First-principles data

## PdSi in Pnma, MnP-type structure, axes b < a < c, in tension along [100], other stresses relaxed
r²SCAN results
transverse strain (along [010], at 1% tensile strain): -0.6 %
transverse strain (along [010], at 2.5% tensile strain): -1.8 %
transverse strain (along [010], at 5% tensile strain): -4.1 %
transverse strain (along [010], at 7.5% tensile strain): -5.8 %
transverse strain (along [010], at 10% tensile strain): -8.0 %
transverse strain (along [010], at 12.5% tensile strain): -9.8 %

## protolysis reaction MoF5(g) + (CH3)2NNH2(g) → Mo(CH3N(CH3)NH)F4(g) + HF(g)
PW6B95-D3(BJ)//ωB97X-D3(BJ) results
remark: the same calculation in ωB97M-V missed its lab check on transition metals' reaction enthalpies
reaction enthalpy at 298 K: -68.0 kJ/mol

## NH2 added to a Si dangling bond backed by two N and one O, near the interface between Si2N2O and the (001) face of Si, 3.4 angstroms inside the Si2N2O (amorphous) from interface 2
r²SCAN results
remark: one site in one model; the site was built around H, so may be tight; a lower structure may be missing; the passivant also bonds to other atoms; not checked against measurements
passivation reaction energy (negative if exothermic) exchanging atoms with N2 molecules and H2 molecules (Fermi level at mid-gap of Si): -1.03 eV
passivation reaction energy (negative if exothermic) from NH3, releasing 1/2 H2 (Fermi level at mid-gap of Si): -0.04 eV

## O-deficient, Ba-doped monoclinic HfO2 (P21/c), 6.25% of cation sites holding Ba and 3.12% of O sites empty for charge neutrality, epitaxial constraint: polar phase (111), biaxial strain +2%, orientation of lowest energy for this phase, 1 SQS, Hf30Ba2O62
HSE06 on r2SCAN+rVV10 geometries results
remark: not checked against measurements; the monoclinic phase is strongly distorted
highest filled level relative to the polar Pca21 film's (aligned at the anions): -0.19 eV
lowest empty level relative to the polar Pca21 film's (aligned at the anions): -0.16 eV

## c-boron nitride, Co(B) center, charge 0, spin 1, about Cs symmetry, nucleus: Co with 4 N at 1.77 to 1.79 Å, part of the defect and with the most spin
PBEsol on HSE06 geometries results
remark: not checked against measurements; the sign means little, as η is near 1
quadrupole coupling eQVzz/h of ⁵⁹Co: -30.6 MHz

## F-43m GaSb host with calcium incorporated at 3.12% of the gallium lattice positions (5.5×10²⁰ cm⁻³), neutral dopant array, unrelaxed cell (undoped r2SCAN+rVV10 lattice), site symmetry 3m, SOC off
TASK on r2SCAN geometries results
remark: not checked against measurements; another form is close in energy, and other methods may prefer it
shift of the valence band edge on doping (aligned at the host's cores): 0.110 eV
spectral weight kept by the valence band edge: 92 %
share of the valence band edge on Ca: 0.6 %
shift of the conduction band edge on doping (aligned at the host's cores): 0.103 eV
spectral weight kept by the conduction band edge: 89 %
share of the conduction band edge on Ca: 0.1 %

## substitutional Si on the C site near the interface of SiO2 on the polar faces of 4H-SiC, model 3, 6.4 Å from the SiO2/4H-SiC(0001) interface (Si face, interface 1), on the SiC side, site bonded to 4 Si
TASK results
remark: one site in one model; shallow levels aren't counted
stable charge with the Fermi level at the VBM of 4H-SiC: 1 e
stable charge with the Fermi level at the CBM of 4H-SiC: 0.00 e

## zinc-blende gallium(III) arsenide, Ti(Ga) center, charge -1, spin 1, about Td symmetry, nucleus: Ga with 4 As at 2.42 to 2.47 Å, 4.03 Å from the atom with the most spin, mean of 12 alike
DD-PBE0 on HSE06 geometries results
net spin on the atom (in its Voronoi cell): 0.013 electrons